compound, space group, case, theory, result
Ba2NiF6, P-3m1, -, LDA+U, mean atomic volume 13.5 Å³ per atom
ZnAgHf, "P4/nmm, #129", "(100) face, thickness t = 7.8 Å", r2SCAN, WF 3.83 eV